DFT results

At the GGA-PBEsol level, a Mg-for-Ni substitution in B20 NiSi (1 in 16) shows a density of electronic states g(E) within roughly 0.4 eV on either side of the Fermi level of 0.402 states/eV per atom.
At the r²SCAN level, a Cs-for-Rb substitution in hexagonal Mo3RbS3 (P63/m) (1 in 4) shows a ΔE_sub of -0.1 eV.
At the rev-vdW-DF2 level, a sheet of monoclinic In2Sb4Te9 (Cm) (1 layer) shows an electron effective mass m* of 0.51 m_0.
At the GGA-PBEsol level, an In-for-Zn substitution (site 2 of 2) in rhombohedral ZnRh3 (R-3m) (1 in 9) shows a ΔE_sub of 0.1 eV.
At the GGA-PBEsol level, the (11-20) surface of rhombohedral Ga4Ni2CoCa (R-3m) (8.0 Å film) shows a density of electronic states g(E) within roughly 0.2 eV on either side of the Fermi level of 0.591 states/eV per atom.
At the HSE level, a neutral In vacancy (next to 10 Hf and 2 In) in Hf5In3 (Cmmm) (32-atom cell, Hf-rich) (remark: doubtful: it includes the strain energy of another functional's geometry) shows a ΔEf of 2.9 eV.
According to HSE, the (001) surface of tetragonal CoRh8 (I4/mmm) (5.6 Å film) (remark: not the ground state; doubtful: the run may have ended in a false, metastable or unconverged electronic or spin state) has a net spin moment of 1.0 Bohr magnetons per atom.
According to r²SCAN, the (001) surface of orthorhombic Co7Ti2 (Fmmm) (11.6 Å film) (remark: doubtful) has a net spin moment of 1.0 Bohr magnetons per atom.
At the r²SCAN level, a neutral Sn vacancy defect in tetragonal SnGaPt4 (P4/mmm) (24-atom cell) shows an average outward movement of the atoms coordinating the defect site of -0.087 Å and a greatest distance moved by any host atom of 0.087 Å.
At the r²SCAN level, the (001) surface of V4W5 (C2/m) (6.5 Å film) shows a density of electronic states g(E) within roughly 0.2 eV on either side of the Fermi level of 1.140 states/eV per atom.
According to HSE12s, the (100) surface of tetragonal AlBN2 (P-4m2) (7.0 Å film) has a theoretical energy band gap of 3.6 eV.
At the GGA-PBEsol level, rhombohedral SnSrK2Br6 (R3) shows a Voigt–Reuss–Hill shear modulus of 5.67 GPa, a VRH Young's modulus of 15.50 GPa, an elastic stiffness constant C11 of 29.64 GPa and an elastic stiffness constant C12 of 18.91 GPa.
At the GAM level, a Ge-for-Ga substitution in tetragonal GaZnAg6 (P4/mmm) (1 in 4) shows a density of electronic states g(E) within roughly 0.4 eV on either side of the Fermi level of 0.291 states/eV per atom.
According to rVV10, Hg substituting for Zn in Cd2ZnS3 (P63mc) (1 in 6) (remark: doubtful: it includes the strain energy of another functional's geometry) has a ΔE_sub of 1.3 eV.
At the MACE-MPA-0 (machine-learned potential) level, a neutral H interstitial in tetragonal CuNi9Fe2 (P4/mmm) (48-atom cell, from the pure elements) shows a ΔEf of -0.2 eV.
At the DFT-LDA level, the (110) surface of cubic GaLiSi (F-43m) (10.3 Å film) shows a work function Φ of 4.4 eV.
At the GGA-PBEsol level, Pt3Au2Cu4 (C2/m) shows a θD from the mean sound velocity of 262.7 K.
At the GGA-PBEsol level, the (101) surface of tetragonal Al3FeMn2 (P4/mmm) (10.8 Å film) shows a γ_surf of 2.4 J/m2.
According to r2SCAN+D3(BJ), a neutral O vacancy defect (site 2 of 3) in baryte (BaSO4) (48-atom cell, from the pure elements) has a ΔEf of 3.1 eV.
According to GGA-PBEsol, a Cr-for-vanadium substitution (next to 12 Co) in monoclinic Co7V3 (C2/m) (1 in 9) has a density of electronic states g(E) within roughly 0.4 eV on either side of the Fermi level of 1.067 states/eV per atom.
According to GGA-PBEsol, orthorhombic Sn2BaO3 (Imma) has a formation energy of -1.8 eV atom⁻¹.
At the PET-OMat-S (machine-learned potential) level, a neutral Al vacancy (site 2 of 2) in Ga2AlP3 (P3m1) (36-atom cell, from the pure elements) shows a ΔEf of 4.8 eV.
At the r2SCAN+D4 level, a sheet of monoclinic InSbS (C2/m) (2 layers) shows an electron effective mass m* of 0.23 m_0.
At the rVV10 level, a neutral S vacancy defect (site 2 of 3) in hexagonal MoW3S6Se2 (P-6m2) (36-atom cell) shows a theoretical HOMO-LUMO gap of 0.072 eV.